Calculated properties

With ωB97X-D3(BJ), we obtain for the transition state of the gas-phase protolysis Ru(Me-amd)2(CO)2 + (CH3)2NNH2 → Ru(CH3N(CH3)NH)(Me-amd)(CO)2 + HMe-amd (singlet path; HMe-amd: N,N'-dimethylacetamidine, Me-amd: N,N'-dimethylacetamidinate) a Ru-N distance (breaking bond) of 2.16 Å, a Ru–N Mayer BO (bond being broken) of 0.42, a H-N distance (breaking bond) of 1.28 Å, a H–N Mayer BO (bond being broken) of 0.57, an interatomic distance R(Ru-N) of the incipient bond of 2.10 Å and a Mayer bond order (MBO) of the Ru–N bond being formed of 0.64.